{"compound": "Ba2Au4Zn3Ga", "space_group": "P-4m2", "method": "rev-vdW-DF2", "density of electronic states g(E) within roughly 0.4 eV on either side of the Fermi level [states/eV per atom]": 0.476}
{"compound": "Al2Zn3Mg2", "space_group": "C2/m, No. 12", "system": "(100) surface, film 9.1 angstroms in thickness", "method": "DFT-HSE06", "remark": "doubtful: it includes the strain energy of another functional's geometry", "surface energy per unit area [J m-2]": 0.75}